First-principles data

Mg₂Ba₃As₄ (space group C2/m), (100) surface plane, top layer half a plane of Ba, then Mg; r2SCAN+rVV10; work function: 2.77 eV